First-principles data

| compound | space group | system | functional | remark | result |
|---|---|---|---|---|---|
| intermetallic PtCuBe2 | Cmme | - | r2SCAN meta-GGA | - | net magnetic moment 0.00 μB/atom |
| lithium iron fluoride (LiFe2F6) | P321 | - | r2SCAN meta-GGA | the magnetic order is undecided | net magnetic moment 0.66 μB/atom |
| sodium chromium technetium oxide (NaCrTc2O6) | Cm | - | HSE06 hybrid DFT | - | calculated least direct gap 2.90 eV; density 4.51 g/cm³ |
| AlSbTe | Cc | - | r2SCANh | - | calculated band gap 2.04 eV |
| sodium neptunium oxide (Na3NpO4) | Fmmm | - | GGA-PBE | - | formation energy -2.26 eV/atom |
| La2PtAu | Amm2 | - | r2SCAN meta-GGA | - | volume 26.5 Å³/atom |
| VCO3 | R-3c | transition: Curie | r2SCAN+U fit to orders, mean field | - | mean-field Curie temperature by the fit to orders 15 K |
| RhTeF | P63/mmc | - | r2SCAN+rVV10 | - | net magnetic moment 0.00 μB/atom |
| strontium manganese oxide (SrMnO2) | P63mc | - | r2SCAN+U | - | formation energy -2.40 eV/atom |
| rubidium beryllium phosphide (RbBeP) | Pnma | - | r2SCAN+rVV10 | - | formation energy -0.59 eV/atom |
| RbSbF6 | P1 | - | GGA-PBE | - | net magnetic moment 0.00 μB/atom |
| strontium hafnium nitride (Sr4HfN4) | Cmcm | treated as non-magnetic | GGA-PBE | - | formation energy -0.76 eV/atom |
| Li8Bi2PdO10 | C2/m | - | r2SCAN meta-GGA | - | density 5.68 g/cm³; energy above competing phases -2 meV/atom; cohesive energy 4.02 eV/atom |
| TlAgS | Pnma | - | r2SCAN meta-GGA | - | net magnetic moment 0.00 μB/atom |
| Sr2RhC2 | P-3m1 | - | r2SCAN meta-GGA | - | largest atomic moment 0.01 μB; magnetisation 0.02 T; size of the spin polarisation at Fermi level 18 % |
| Heusler Ru2TaAl | Fm-3m | - | GGA-PBE | - | net magnetic moment 0.00 μB/atom |
| Pb7Cu2O7I4 | Cm | - | the learned potential PET-MAD, at its own relaxed structure and not DFT's | - | volume in a learned potential, at its own relaxed structure 25.31 Å³ per atom; formation energy in a learned potential, at its own relaxed structures -0.974 eV per atom; energy above rivals in a learned potential, at its own relaxed structures 71 meV per atom |
| TeSe2 | P-3m1 | - | r2SCAN+D4 | - | exfoliation energy 17.5 meV/Å² |
| Rb2BiO3 | Cm | - | r2SCAN meta-GGA | - | density 5.48 g/cm³; energy above competing phases 51 meV/atom; cohesive energy 3.42 eV/atom |
| La2HgBi4 | P-4m2 | - | r2SCAN meta-GGA | - | density 9.63 g/cm³; energy above competing phases 17 meV/atom; cohesive energy 3.23 eV/atom; states at Fermi level 0.38 per eV per atom |
| intermetallic ZrPtBe | Pnma | - | r2SCAN meta-GGA | - | density 10.82 g/cm³; energy above competing phases -13 meV/atom; cohesive energy 5.97 eV/atom; states at Fermi level 0.52 per eV per atom |
| intermetallic Ta3Mn8Al | P1 | - | r2SCAN meta-GGA | - | volume 13.8 Å³/atom |
| beta1-Cu3Al | - | - | r2SCAN meta-GGA | - | net magnetic moment 0.00 μB/atom |
| intermetallic Ir2CuBe3 | P-3m1 | - | r2SCAN meta-GGA | - | volume 10.4 Å³/atom |